At the a mean-field microkinetic model on optB88-vdW//rev-vdW-DF2 (worse than guessing on published processes) level, thermal ALD of PtSi on Si-terminated PtSi(011) (axes b < a < c) from Pt(CH2CHCH2)2, then SiHCl3, then H2 (doses: 10 Pa for 2 s then 100 Pa for 10 s then 100 Pa for 10 s, with 5 s purges) (remark: this model missed its lab check; growth from the precursor alone may be false; the model has no sink for the precursor's carbon, so any that stays limits growth; saturation is unsure, as dense layers rebuild the surface; self-limited growth, off the film's composition, with solid C favoured) shows a net Pt GPC at 300 °C of 3.0 atoms/nm² and a net Si GPC at 300 °C of 0.00 atoms/nm².